First-principles data

Crystal, Symmetry, Case, Theory, Remark, Result
hydroxylated α-Al2O3(0001) slab bearing 15.3 bridging OH per square nanometer of surface, -, "gain peak (mostly the antisymmetric C-H stretch of CH3 bonded to C) in the infrared difference spectrum (after less before, reacting groups only, field normal to the surface, 20 cm-1 line width) of the step O-SiMe3* + ZnEt2 → O-ZnEt* + SiMe3Et (earlier: SiMe3(NMe2) binds at O-H and loses NMe2 as HNMe2), computational cell 1.4 nm² in area", r²SCAN+rVV10, such values missed their lab check in r2SCAN+rVV10; the product may have lower forms, harm. freq. 3034 cm^-1
amorphous SiO2 with 4.1 OH/nm², -, "band of the bend of OH bonded to Si (the 2nd highest in wavenumber of 3 such; 2 modes per cell) at the reacting site before the step O-H* + O-MoOCl3* → (O)2MoOCl2* + HCl (earlier: MoOCl4 binds at O-H and loses Cl as HCl), computational cell 1.5 nm² in area", rev-vdW-DF2, "such values missed their lab check in r2SCAN+rVV10; one small patch, and a learned potential made the glass", intensity-weighted average harmonic wavenumber 867 cm^-1
o-HfO2, "Pca21, No. 29", "Ta–H complex (Ta(Hf)–H(i)), charge -1, C1 symmetry, local vibrational mode: the 2nd highest of 3", r2SCAN meta-GGA, -, harm. freq. 1470 cm^-1; harmonic wavenumber with deuterium substituted for the hydrogen atom of the defect 1054 cm^-1
Si(001)-2×1 with adsorbed H on all spectator sites, -, "band of the umbrella of GeH3 bonded to Sn (one mode per cell) at the reacting site after the step Ge2H6(g) → GeH3* + GeH3* (at the two atoms of one dimer (bare Si and bare Sn)), computational cell 2.4 nm² in area", rev-vdW-DF2, the product may have lower forms, harm. freq. 726 cm^-1
β-Si3N4(0001) with 6.0 NH2 and 6.0 NH per nm², -, "band of the Si-N stretch of NH2 bonded to Si (mixed with the motion of the slab's own bonds; 5 modes per cell) at the reacting site before the step Ru(dmbd)(CO)3 → Ru(dmbd)(CO)2* + CO (dmbd = 2,3-dimethylbutadiene), 1.5 nm² cell", rev-vdW-DF2, such values missed their lab check in r2SCAN+rVV10, intensity-weighted average harmonic wavenumber 809 cm^-1
bare Ru(0001) surface, -, "band of the symmetric Ru-Mo stretch of Mo bonded to two Cl and four Ru (mixed with the symmetric Mo-Cl stretch of Cl bonded to Mo and Ru; one mode per cell) at the reacting site after the step MoCl3* → MoCl2* + Cl* (earlier: MoCl5 dissociates at its bond to Cl, then the fragment gives Cl to the face), computational cell 1.0 nm² in area", rev-vdW-DF2, "such values missed their lab check in r2SCAN+rVV10; other bonds also changed, which the equation doesn't show; the product may have lower forms", harm. freq. 309 cm^-1
bare Ir(111) surface, -, "band of the Zn-C stretch of CH2 bonded to C and Zn (one mode per cell) at the reacting site before the step ZnEt* → Zn* + Et* (earlier: ZnEt2 dissociates at its bond to Et), computational cell 1.0 nm² in area", rev-vdW-DF2, such values missed their lab check in r2SCAN+rVV10, harm. freq. 501 cm^-1
bare Rh(111) surface, -, "band of the symmetric Rh-C stretch of CH2 bonded to C and two Rh (mixed with the skeletal bend at CH2 bonded to C and two Rh; skeletal bend at Rh bonded to C and 9 Rh; one mode per cell) at the reacting site before the step Et* + H* → C2H6 (earlier: C2H6 dissociates at a bond to H), computational cell 1.0 nm² in area", DFT (PBEsol), such values missed their lab check in r2SCAN+rVV10, harm. freq. 428 cm^-1